formula, case, functional, remark, average phonon-defect scattering rate at 2 THz due to the mass difference only [ns⁻¹], average phonon-defect scattering rate at 3 THz due to the mass difference only [ns⁻¹], average phonon-defect scattering rate at 4 THz due to the mass difference only [ns⁻¹], average phonon-defect scattering rate at 6 THz due to the mass difference only [ns⁻¹], average phonon-defect scattering rate at 8 THz due to the mass difference only [ns⁻¹], average phonon-defect scattering rate at 12 THz due to the mass difference only [ns⁻¹]
4H-SiC, "tungsten replacing silicon (WSi), polytype 4H, cubic (k) Si site, charge state +2, N_def = 1E20 cm^-3, carrier scattering of phonons omitted", HSE06 (partly with r2SCAN force constants) + T-matrix and Boltzmann transport, "the same calculation in r2SCAN missed its lab check on dopants that give free carriers; from a small supercell, whose images affect the defect strongly", 3.5, 41, 590, 140, 62, 68